Calculated properties

r2SCAN meta-GGA gives an O_C-As_Si pair in 4H-carborundum (4H polytype, charge +1, on the C site with 4 Si at 1.88 to 1.90 Å and the Si site with 4 C at 1.88 to 1.89 Å, atom: As with 3 C at 1.95 to 1.97 Å, part of the defect) a QTAIM atomic charge of As in the ground state of 0.78 e. HSE06 hybrid DFT predicts that W_i in CuAu-ordered AlGaAs2 (ordered alloy) (remark: a lower state may be missing; this method missed its lab check on levels) has a PL FWHM (300 K, hole capture, initial charge 0) of 0.22 eV. RPBE gives titanium at the Σ19 (116)[1-10] symmetric tilt boundary of body-centered cubic Mo (solute coverage of one atom per 0.61 nm²) (remark: only its sign in r2SCAN was checked against measurements) a Rice-Wang ΔW_sep per solute, no solute migration to a better surface site after cleavage (< 0 embrittling) of 0.15 eV. transition-state theory on r2SCAN+rVV10 predicts that the reaction Hf(MeCp)2Me(OMe) → Hf(MeCp)2(OMe)* + Me* (Hf(MeCp)2Me(OMe) = methoxo(methyl)bis(methylcyclopentadienyl)hafnium) at a full inhibitor layer of acetic acid (bound by AcOH → C2H3O2* + ½ H2; 7.6 per nm²), less one molecule per cell, on bare Ru(0001) (1.57 nm² cell, gas at 10 Pa) (remark: not checked against measurements; a surface atom is drawn up, over an unknown barrier; from a constrained structure, not a true saddle; the inhibitors move aside, over an unknown barrier; with estimated vibrations) has a log10 of the pre-exponential factor for the reaction from the adsorbed state in s⁻¹ at 250 °C of 10.4 and a log10 of the surface reaction rate constant relative to the adsorbed state, k in s⁻¹, T = 250 °C of -31.3. transition-state theory on r2SCAN+rVV10 gives the reaction [C4H9S]* + MoO2Cl2 → Cl* + [C4H9S]MoO2Cl at a full inhibitor layer of butanethiol (bound by BuSH + OH* → C4H9S* + H2O; 5.2 per nm²), less one molecule per cell, on non-crystalline InGaZnO4 with 6.9 surface OH groups per square nanometer (A = 1.16 nm², P = 10 Pa) (remark: not checked against measurements; one patch of a glass that a learned potential made; the separated products may be too high; the slab has a lower form; with estimated vibrations) an Arrhenius activation energy for desorption of the gaseous product at 400 °C of 0.77 eV, a log10(A_des / s⁻¹) for the gaseous product at 400 °C of 18.6 and a log10 of the rate coefficient for desorption of the gaseous product in s⁻¹ at 400 °C of 12.9. one-shot HSE06 on r2SCAN+rVV10 orbitals and geometries predicts that a free-standing (111) film of 5 cation layers cut from cubic (Fm-3m) HfO2 (at -3% biaxial strain, bare, held to its symmetry) (remark: this method missed its lab check; keeps its phase only while its symmetry is held; the k-mesh can miss a band edge) has an IP (bulk VBM, average of both sides) of 8.17 eV. PBE0-D3(BJ)//ωB97X-D3(BJ) predicts that the reaction HfOF2(g) + e⁻ → HfF2⁺(g) + O(g) + 2e⁻ (remark: not checked against measurements) has a thermochemical threshold at 0 K of 14.38 eV. rev-vdW-DF2//r2SCAN+rVV10 predicts that the reaction O-H* + SnCl4 → O-SnCl3* + HCl on SiOCH model surface of methylated a-SiO2 (2.8 Si-CH3/nm², 1.4 OH/nm²) (A = 1.45 nm² per cell) (remark: r2SCAN+rVV10 missed its lab check on barriers; one patch of a glass that a learned potential made; the slab may have a lower form) has a surface reaction barrier starting from the adsorbed state of 0.72 eV and an apparent activation energy relative to the separated reactants of 0.28 eV.